Computed values

Compound & Space group & Method & Result \\
\hline
MgNiO2(OH)2 & P21/c & r2SCAN+rVV10 & ρ_calc 4.17 g/cm^3; energy relative to competing phases 42 meV per atom; atomisation energy per atom 4.36 eV per atom \\
RhPd8Al & No. 65 & GGA-PBE & formation enthalpy -0.23 eV per atom \\